First-principles data

[DFT-r2SCAN] Ga2In2AsSb3 (Pmm2, #25), -1% isotropic strain within the (100) plane: volume = 29.9 Å³ per atom
[revTPSS] W3Fe (Fm-3m) (remark: not the ground state): volume = 14.5 Å³ per atom
[DFT-r2SCAN] Sr2SbAs5 (Cm): volume = 27.3 Å³ per atom
[rVV10] InPdTi6 (Pm-3, #200): volume = 17.2 Å³ per atom